Calculated properties

LAK on r2SCAN geometries gives an O atom (bonded to 1 In, 1 Ga and 1 Zn; 3.20 Å from the defect) at interstitial H (charge +1; as a hydroxyl; nearest metals Ga at 2.5 Å, Ga at 2.5 Å, Zn at 2.6 Å, In at 2.9 Å and In at 3.2 Å) in amorphous InGaZnO4 of low density (4.75 g/cm³) (remark: such values missed their lab check; a learned potential made the glass; the structure isn't a minimum in HSE06) a ¹⁷O NMR quadrupolar coupling parameter C_Q of 4.19 MHz.
r2SCAN on HSE06 geometries predicts that the N_O–Mg_Si complex in α-quartz silicon dioxide (charge +2, spin 1/2, about C1 symmetry, nucleus: Si with 4 O at 1.59 to 1.70 Å, 2.71 Å from the atom with the most spin) (remark: the isotropic part lacks core polarization) has a Si-29 contact hyperfine constant of -15.9 MHz and an anisotropic part b of the silicon-29 hyperfine interaction (where A∥ = a + 2b) of -1.76 MHz.